[HSE] TiAu4 (Pnma, orthorhombic), +0.75% biaxial strain in the (001) plane: calculated energy band gap = 0.00 eV
[PBEsol+DMFT] CdRhTe (F-43m, cubic): calculated energy band gap = 0.00 eV
[HSE] β-tungsten trioxide (Pbcn, orthorhombic), +1.2% uniaxial strain along [001]: calculated energy band gap = 2.75 eV; vs experimental value: unstrained WO3 (P21/c): band gap 2.7 eV
[LC-ωPBE] PF3 (Ama2), +1.5% biaxial strain in the (100) plane: calculated energy band gap = 13.16 eV